zirconium nitride (space group #194), (10-10) face, 10.9 Å thick film | MACE-MPA-0 (machine-learned potential) | surface energy per unit area: 2.05 J/m²